Simulation summary

r2SCAN+rVV10 run on otherwise clean Si0.75Ge0.25(001)-2×1, reaction H* + H* → H2(g) (recombinative desorption) at the two atoms of one dimer (Si-H and Si-H), 2.41 nm² cell (remark: one random arrangement of the alloy) finished: d(H–H) at the TS (bond formed) = 0.98 Å, TS bond length of the shorter of the two Si–H bonds that are cleaved = 1.67 Å, transition-state interatomic distance of the Si–H bond broken in the reaction, larger of two values = 2.04 Å, lower-bound estimate of the transition structure's imaginary frequency = 888 1/cm
r2SCAN+rVV10 run on amorphous Al2O3 film surface with an areal OH density of 7.2/nm², FC6H4NH2 adsorbed, simulation cell cross-section 1.11 nm² (remark: not checked against measurements; one patch of a glass that a learned potential made; the slab has a lower form) finished: adsorption energy for molecular (undissociated) adsorption, negative if favourable = -1.45 eV
r2SCAN-D4//ωB97X-D3(BJ) run on dissociative electron ionisation of an isolated SiOBr2 molecule giving neutral SiBr2, O⁺ and 2 outgoing electrons (remark: not checked against measurements) finished: 0 K thermochemical threshold energy = 19.29 eV
DD-r2SCAN run on w-aluminum nitride, Cl_N center, energetically preferred configuration in each charge state (remark: not checked against measurements) finished: min eig(P_ij), elastic dipole tensor, q = +2, E_F − E_VBM = 0 (positive for expansion) = 10.5 eV, intermediate principal value of the elastic dipole tensor (positive = expansive) for charge state +2, Fermi level at the VBM = 10.5 eV, maximum eigenvalue of the elastic dipole tensor P_ij for q = +2 and E_F = E_VBM (positive = expansive) = 25.1 eV
r2SCAN + SOC + Boltzmann transport with a constant mean free path run on Ir2Si (space group Pnma), r2SCAN structure, axes b < a < c (remark: the same calculation in r2SCAN missed its lab check; a component's sign depends on the scattering that is assumed) finished: low-field Hall coefficient R_0 for H ∥ a at T = 295 K = 3.96 ×10⁻¹⁰ m³/C, ordinary R_H at 295 K (H ∥ b, low-field limit, negative if electron-like) = -0.975 ×10⁻¹⁰ m³/C, ordinary Hall resistivity per unit field ρ_H/B at 295 K for weak B along c (negative for electron-like conduction) = -0.656 ×10⁻¹⁰ m³/C, orientation-averaged normal Hall coefficient at 295 K (low field, negative for n-type conduction) = 0.776 ×10⁻¹⁰ m³/C
ωB97M-V/C-PCM//B3LYP-D4 run on the aqueous oxidation of the Si-Si bond of Si(SiH3)(OH)2-SiH3 (a cluster model of silicon) by HO2⁻, 3 further explicit waters, etchant at 1 mol/L, multistep oxidation (remark: this method missed its lab check) finished: relative Gibbs energy of the pre-reactive complex (25 °C, separated reactants as zero) = -21.2 kJ mol⁻¹, Gibbs free energy change at 25 °C from the separated reactants to transition state 1 (Si-O bond-forming step) = 9.2 kJ mol⁻¹, free energy ΔG of the reaction intermediate referenced to infinitely separated reactants (adduct, 25 °C) = -10.5 kJ mol⁻¹, Gibbs free energy of TS2 (Si–O bond formation, Si–Si and O–O bond cleavage, 3 H transfers) relative to the separated reactants at 25 °C = 2.0 kJ mol⁻¹, product-complex free energy at 25 °C, referenced to the free reactants = -569.2 kJ mol⁻¹
rev-vdW-DF2 run on the reaction Zn(C2H5)F* → Zn(C2H5)* + F* on Rh(111) (remark: this method puts whole depositions too far uphill) finished: energy change of the surface reaction, each species adsorbed on its own = 0.15 eV
r2SCAN+rVV10 on rev-vdW-DF2 geometries run on pristine Mo(110), ordered monolayer of the sulfonic acid C12H26O3S (R-SO3H → RSO3* + ½ H2, R = dodecyl), molecules packed at 3.58 per nm², 1 to a cell (remark: not checked against measurements) finished: energy change per molecule on reaction of the gas with the uncoated surface (negative if energy is released) = -3.61 eV, work function of the unfunctionalized surface = 4.76 eV
ωB97M-V/SMD//B3LYP-D4 run on aqueous Zr(OH)3-NHZr(OH)3, before any attack on the bond shown by the dash, its lowest tautomer has a proton moved finished: Wiberg bond order between the central Zr and the leaving N = 0.47, intrinsic atomic orbital (IAO) charge on the Zr center = 1.72 e, IAO charge q(N) of the leaving atom = -0.98 e, ε_HOMO = -10.320 eV, lowest unoccupied MO energy (orbital may be spatially diffuse) = 0.493 eV
HSE06 on r2SCAN geometries run on a-InGaZnO4 cooled at a rate of 270 × 10¹² K/s, Ga atom (bonded to 4 O; 3.60 Å from the defect) at interstitial H (charge +1; as a hydroxyl; nearest metals Ga at 2.3 Å, Zn at 2.5 Å, Zn at 2.7 Å, In at 2.8 Å and In at 3.5 Å) (remark: such values missed their lab check; a learned potential made the glass; includes a lasting rearrangement of the glass) finished: nuclear quadrupole coupling constant C_Q of ⁷¹Ga = 8.8 MHz
r2SCAN-D4//ωB97X-D3(BJ) run on gas-phase ion-pair formation e⁻ + Sn(NHMe)(NEtMe) → Sn(NHMe)⁻ + NEtMe⁺ (rearranged) + e⁻ (remark: not checked against measurements) finished: 0 K thermochemical threshold energy = 7.12 eV
HSE06 at r2SCAN's lattice run on wurtzite zinc oxide (space group P6_3mc, #186), (H_i–Sn_Zn) defect complex, charge +1, Cs symmetry, local vibrational mode: the highest of 4, mainly a stretch of O-H finished: harmonic vibrational frequency = 3639 1/cm
PBE0-D3(BJ)//ωB97X-D3(BJ) run on gaseous NiOF⁻, triplet, anion of: fluorooxonickel (remark: the singlet is spin-contaminated, so the true gap is probably about twice this) finished: E(singlet) − E(triplet) = 0.49 eV
r2SCAN+rVV10 run on atomic F adsorbed on fluorinated rutile TiO2(110), with 5.2 terminal F and 5.2 bridging F per nm², coverage of 0.87 nm⁻² (remark: not checked against measurements; depends on the slab's thickness; the surface is metastable, as it has a lower form; a bond of the surface opens) finished: adsorption energy (negative if bound) = -2.06 eV, adsorption energy per half F2 molecule consumed, free F2 as reference = -1.20 eV
r2SCAN-D4//ωB97X-D3(BJ) run on gaseous CrO2I2, name: diiododioxochromium (remark: not checked against measurements; the double hybrid and the other functionals disagree) finished: vertical IE = 9.57 eV, adiabatic ionization potential with rearrangement of the cation = 10.10 eV, adiabatic electron affinity E_ea = 3.58 eV
r2SCAN-D4//ωB97X-D3(BJ) run on silylation channel of the gas-phase HfCl4 + Si2H6 reaction leading to Hf(SiH3)Cl3 + SiH3Cl (remark: not checked against measurements) finished: ΔH of reaction at 298 K = 117.8 kJ mol⁻¹